Simulation summary

r2SCAN with the gap of HSE06, with independent particles predicts that monoclinic O<sub>6</sub>PrSbSr<sub>2</sub> (P2<sub>1</sub>/c, no. 14) has a film's extinction coefficient k at 193 nm of 0.27 and a film's refractive index n at 193 nm of 2.56. hybrid DFT (HSE06) gives orthorhombic As<sub>2</sub>Cs<sub>2</sub>Sn (Ibam, no. 72) a theoretical least direct gap of 2.01 eV.